First-principles data

Calculations on the 197Au Mössbauer spectrum of orthorhombic Ag₂AuPS₄ (space group Fmm2) with DFT-r2SCAN yield a QS(Au) of -4.44 mm/s, an EFG tensor eigenvalue V_zz for Au of -39.4 ×10²¹ V/m² and an Au quadrupolar asymmetry parameter η_Q of 0.62.
With DFT-r2SCAN, we obtain for the 193Ir Mössbauer spectrum of orthorhombic La₅IrGe₂N (space group Cmc2₁) a QS(Ir) of -5.53 mm/s, an EFG tensor eigenvalue V_zz for Ir of -35.4 ×10²¹ V/m² and an Ir quadrupolar asymmetry parameter η_Q of 0.26.
With DFT-r2SCAN, we obtain for the 197Au Mössbauer spectrum of tetragonal LaAuZnGa₂ (space group I4̄m2) a QS(Au) of -1.03 mm/s, an EFG tensor eigenvalue V_zz for Au of -9.68 ×10²¹ V/m² and an Au quadrupolar asymmetry parameter η_Q of 0.00.
Calculations on the 197Au Mössbauer spectrum of orthorhombic PtAg₁₄Au (space group Amm2) with DFT-r2SCAN yield a QS(Au) of -1.46 mm/s, an EFG tensor eigenvalue V_zz for Au of -13.8 ×10²¹ V/m² and an Au quadrupolar asymmetry parameter η_Q of 0.01.
Calculations on the 197Au Mössbauer spectrum of monoclinic LaAuBi (space group C2/m) with r²SCAN+rVV10 yield a QS(Au) of 2.11 mm/s, an EFG tensor eigenvalue V_zz for Au of 19.7 ×10²¹ V/m² and an Au quadrupolar asymmetry parameter η_Q of 0.23.
With DFT-r2SCAN, we obtain for the 193Ir Mössbauer spectrum of monoclinic Bi₂IrO₆ (space group Pc) a QS(Ir) of -4.78 mm/s, an EFG tensor eigenvalue V_zz for Ir of -30.8 ×10²¹ V/m² and an Ir quadrupolar asymmetry parameter η_Q of 0.21.
With DFT-r2SCAN, we obtain for the 197Au Mössbauer spectrum of CaEuAu2Ge2 (space group Imm2) a QS(Au) of 4.39 mm/s, an EFG tensor eigenvalue V_zz for Au of 41.4 ×10²¹ V/m² and an Au quadrupolar asymmetry parameter η_Q of 0.07.
With DFT-r2SCAN, we obtain for the 197Au Mössbauer spectrum of orthorhombic Cu₄AuGa₂ (space group Immm) a QS(Au) of -1.67 mm/s, an EFG tensor eigenvalue V_zz for Au of -14.4 ×10²¹ V/m² and an Au quadrupolar asymmetry parameter η_Q of 0.76.
With r²SCAN+rVV10, we obtain for the 193Ir Mössbauer spectrum of Co2IrNb4Se12 (space group C2/m) a QS(Ir) of 4.94 mm/s, an EFG tensor eigenvalue V_zz for Ir of 30.7 ×10²¹ V/m² and an Ir quadrupolar asymmetry parameter η_Q of 0.53.
Calculations on the 193Ir Mössbauer spectrum of La5Ir3Al2 (space group I213) with DFT-r2SCAN yield a QS(Ir) of 6.98 mm/s, an EFG tensor eigenvalue V_zz for Ir of 43.0 ×10²¹ V/m² and an Ir quadrupolar asymmetry parameter η_Q of 0.56.
Calculations on the 193Ir Mössbauer spectrum of LaTiNbIr2 (space group I-4m2) with DFT-r2SCAN yield a QS(Ir) of -3.90 mm/s, an EFG tensor eigenvalue V_zz for Ir of -25.2 ×10²¹ V/m² and an Ir quadrupolar asymmetry parameter η_Q of 0.15.
Calculations on the 197Au Mössbauer spectrum of Ag6AuF12 (space group P-1) with DFT-r2SCAN yield a QS(Au) of -3.67 mm/s, an EFG tensor eigenvalue V_zz for Au of -34.6 ×10²¹ V/m² and an Au quadrupolar asymmetry parameter η_Q of 0.08.